Relaxed structures from a DFT study of the gas-phase ligand exchange ZrH3Cl + AlH3 → ZrH4 + AlH2Cl

They can include metastable forms and fragments. Learned potentials proposed many of the starting structures.

The reactants' complex (1 Al, 1 Cl, 6 H and 1 Zr atoms, singlet), relaxed in ωB97X-D3(BJ):
9
pbc="F F F"
Zr -0.4 -0.87 0.364
Cl 0.798 -2.459 1.593
H -0.647 1.203 0.513
H -1.098 -1.799 -1.056
H -1.826 -0.426 1.429
Al 0.61 1.364 -0.575
H -0.072 0.118 -1.453
H 1.245 2.686 -1.12
H 1.39 0.182 0.306
